Calculated properties

[HSE06] AgSnMnTe3, thin (001)-oriented layer, about 9 Å thick (on the ordered crystal's own axes), with S for the outermost Te: net spin moment = 0.67 Bohr magnetons per atom
[r2SCAN] BaFeCoP2 (space group I-4m2), (100) surface, 7.4 Å film (remark: doubtful): net spin moment = 0.30 Bohr magnetons per atom